ωB97M-V/SMD//B3LYP-D4 with 12 explicit outer waters predicts that [ReO₃(C₂H₄O₂)(OH)](aq) (trigonal bipyramidal, singlet, ligand bound by 1 carboxyl O, protonated at carboxyl O; ligand, in any protonation state: acetate) has a Σq_IAO(outer H2O) of 0.18 e.

ωB97M-V/SMD//B3LYP-D4 with 12 explicit outer waters predicts that [Ti(C₆H₅O₃)(OH)(H₂O)₃]2+ (solvent: water) (octahedral, singlet, ligand bound by 1 carbonyl O and 1 phenolic O; ligand, in any protonation state: maltolate) has a Σq_IAO(outer H2O) of 0.65 e.

ωB97M-V/SMD//B3LYP-D4 with 12 explicit outer waters gives [Ge(C₆H₅O)(OH)₃(H₂O)](aq) (trigonal bipyramidal, singlet, ligand bound by 1 phenolic O; ligand, in any protonation state: phenolate) a Σq_IAO(outer H2O) of 0.06 e.

ωB97M-V/SMD//B3LYP-D4 with 12 explicit outer waters gives aqueous-phase [Ag(C₂H₂N₃)₂]− (linear, singlet, ligand bound by 2 ring N; ligand, in any protonation state: 1,2,4-triazole) a Σq_IAO(outer H2O) of -0.46 e.

ωB97M-V/SMD//B3LYP-D4 with 12 explicit outer waters predicts that [Fe(C₆H₄O₂)₃]³⁻ in aqueous solution (octahedral, sextet, ligand bound by 6 phenolic O; ligand, in any protonation state: catecholate) has a Σq_IAO(outer H2O) of -0.75 e.

ωB97M-V/SMD//B3LYP-D4 with 12 explicit outer waters predicts that aqueous [Ge(H2PO4)2(OH)3(H2O)]⁻ (octahedral, singlet, ligand bound by 2 phosphoryl O, protonated at phosphoryl O ×4; ligand, in any protonation state: phosphate) has a Σq_IAO(outer H2O) of -0.02 e.

ωB97M-V/SMD//B3LYP-D4 with 12 explicit outer waters gives [FeBr(H₂O)₅]⁺ dissolved in water (quintet complex with an octahedral structure) a Σq_IAO(outer H2O) of 0.35 e.

ωB97M-V/SMD//B3LYP-D4 with 12 explicit outer waters predicts that [Zn(C₃H₄N₂)₂(OH)(H₂O)₂]⁺ dissolved in water (trigonal bipyramidal, singlet, ligand bound by 2 ring N, protonated at ring N ×2; ligand, in any protonation state: pyrazole) has a Σq_IAO(outer H2O) of 0.14 e.